NaLiSe in #216, (1 1 0) face, thickness t = 4.6 Å | DFT (PBE) (remark: doubtful: the cells may differ in a second way, such as a distortion that only some of them made, so their differences needn't come from the stated change) | mean distance to the closest neighbouring atom 2.639 angstrom | slab thickness d between the centres of the outermost atoms 2.899 angstrom | shortest interatomic distance 2.527 angstrom